DFT results

rSCAN gives Ta3C2N [Ama2] a mean density of states in a window of roughly ±0.4 eV centred on EF of 0.405 states/eV per atom.

PBEsol gives the BaMgSnAs2(100) surface [Cmc21] (9.1 Å thick layer) an E_surf of 0.63 J/m^2.

r2SCAN gives the Co3Ni(100) surface [Pmmn] (6.0 Å thick layer) a mean density of states in a window of roughly ±0.2 eV centred on EF of 0.664 states/eV per atom, a near-EF spin polarization of -63.01 % and a highest spin moment of any atom of 1.902 μ_B.

HISS predicts that the BaPdO3(10-10) surface [P63mc] (14.7 Å thick layer) has an EA of 1.60 eV.

PET-MAD-S 1.6 (machine-learned potential) predicts that a neutral vacant Sn site (Va_Sn) in IrSn4 [C2/m] (30-atom cell, Ir-rich growth conditions) has an E_f of 0.57 eV.

HSE06 gives the Ca2MnO4(010) surface [Pbam] (13.9 Å thick layer) an EA of 2.62 eV.

vdW-DF-cx gives TlAlPo2 [I4/mcm] a heat of formation of -0.28 eV per atom.

r²SCAN+SOC gives the KSnH(010) surface [P21/m] (13.7 Å thick layer) an ionisation energy of 2.88 eV.

HSE12s gives the (110) surface of La5AgZn4 [P4/mmm] (10.5 Å film) a calculated E_gap of 0.00 eV.

HSE06 predicts that the Pt2Au(0001) surface [P-3m1] (7.0 Å thick layer) (remark: doubtful: the k-mesh, or the interpolation on it, may be too coarse) has a mean density of states in a window of roughly ±0.2 eV centred on EF of 0.419 states/eV per atom.

SevenNet-l3i5 (machine-learned potential) predicts that a neutral vacant Se site (Va_Se) (next to 3 Ba and 3 Ca) in ordered Ba0.25Ca0.75Se [P63/mmc] (relative to the pure elements, supercell of 48 atoms) has an E_f of 3.28 eV.

rev-vdW-DF2 predicts that Y4PoTe3 [Pm-3m] has a mean density of states in a window of roughly ±0.4 eV centred on EF of 0.569 states/eV per atom, a VRH shear modulus G of 20.37 GPa, an E_Hill of 55.20 GPa, a max. Γ phonon freq. (computed cell) of 167.3 cm-1 and a Poisson's ratio νH in the Hill approximation of 0.355.